Computed values

r2SCAN gives Lu2SiSe [R-3m] a bulk modulus K of 72 GPa.

HSE06 gives MoCoSi [F-43m] a bulk modulus K of 229 GPa.

PBEsol predicts that Fe₇Co [I4/mmm] has a bulk modulus K of 205 GPa.

MEAM (force field) predicts that Ni [Fm-3m] has a bulk modulus K of 188 GPa. When Ni (Fm-3m) is measured, the bulk modulus is 186 GPa (300 K).

PBEsol predicts that InPtAu₆ [I4/mmm] has a bulk modulus K of 172 GPa.

PBEsol gives La₂P [I4/mmm] a bulk modulus K of 66 GPa.

r2SCAN gives Ru₃CuAl₂ [P3m1] a bulk modulus K of 210 GPa.

PET-OMat-S (machine-learned potential) predicts that Hf₂Ti₄PtSb [Pm] has a bulk modulus K of 126 GPa.

PET-OMAD-S (machine-learned potential) predicts that Sr2AgBi [P4/mmm] (started as P4/mmm (form 1)) has a bulk modulus K of 31 GPa.

MACE-MPA-0 (machine-learned potential) gives SrWNiAs2 [I-4m2] a bulk modulus K of 74 GPa.

PBEsol gives Au3Ag [I4/mmm] a bulk modulus K of 161 GPa.

r2SCAN gives LaZr₂Pb [Cmcm] (same cell size and shape as LaZr₂Sn) a bulk modulus K of 71 GPa.